Task: estimate the PBEsol result for FeRhPtAl (#47) (+2% uniaxial strain along [010]).
Answer: first-shell Pt bond distance (max.) 2.850 Å and mean ε_trans -0.713 %

Q: What does PBE give for Ru5Pt3 (Pmm2) (-1% uniaxial strain along [100])?
A: The first-shell Pt bond distance (max.) is 2.880 Å and the mean ε_trans is 0.283 %.

Q: What does PBEsol give for PtAgCu2 (#10) (-1% biaxial strain in the (001) plane)?
A: The first-shell Pt bond distance (max.) is 2.748 Å and the out-of-plane strain normal to (001) is 0.830 %.

Q: What does PBEsol give for Pt3Ge2 (#63) (-1.2% uniaxial strain along [010])?
A: The first-shell Pt bond distance (max.) is 2.927 Å and the mean ε_trans is 0.497 %.

Task: estimate the LDA result for MnP-type PtGe (#62) (+0.75% biaxial strain in the (001) plane).
Answer: first-shell Pt bond distance (max.) 2.955 Å and out-of-plane strain normal to (001) -0.809 %

Task: estimate the PBE result for PtNiGeSi (#6) (-0.5% biaxial strain in the (010) plane).
Answer: first-shell Pt bond distance (max.) 2.963 Å and out-of-plane strain normal to (010) 0.619 %

Q: What does PBE give for PtPdSi2 (#26)?
A: The first-shell Pt bond distance (max.) is 2.943 Å.

Task: estimate the LDA result for Pt2NiAg2Cu7 (#25).
Answer: first-shell Pt bond distance (max.) 2.706 Å

Q: What does PBEsol give for CoPt2Ni (#65) (+1% biaxial strain in the (010) plane)?
A: The first-shell Pt bond distance (max.) is 2.700 Å and the out-of-plane strain normal to (010) is -1.169 %.

Task: estimate the PBEsol result for Co3Pt2Cu3Al8 (#25) (+2.4% biaxial strain in the (001) plane).
Answer: first-shell Pt bond distance (max.) 3.027 Å and out-of-plane strain normal to (001) -3.124 %

Task: estimate the PBE result for PtNiSi2 (Pmn21) (+1.6% biaxial strain in the (100) plane).
Answer: first-shell Pt bond distance (max.) 2.855 Å and out-of-plane strain normal to (100) -2.083 %

Task: estimate the r²SCAN result for Pt4GeSi3 (Cmc21) (-0.5% biaxial strain in the (001) plane).
Answer: first-shell Pt bond distance (max.) 3.014 Å and out-of-plane strain normal to (001) 0.464 %

Q: What does r²SCAN give for Pt4SiGe3 (#6) (+3% biaxial strain in the (001) plane)?
A: The first-shell Pt bond distance (max.) is 3.113 Å and the out-of-plane strain normal to (001) is -2.958 %.

Task: estimate the PBE result for Pd2PtCo3O6 (#12) (at 10 GPa).
Answer: first-shell Pt bond distance (max.) 1.982 Å and relative volume variation -4.298 %

Task: estimate the PBEsol result for VPtTe4 (#10) (at 8 GPa).
Answer: first-shell Pt bond distance (max.) 2.689 Å and relative volume variation -10.34 %

Q: What does PBE give for PtNi3Si4 (#6) (-1.5% uniaxial strain along [010])?
A: The first-shell Pt bond distance (max.) is 2.799 Å and the mean ε_trans is 0.631 %.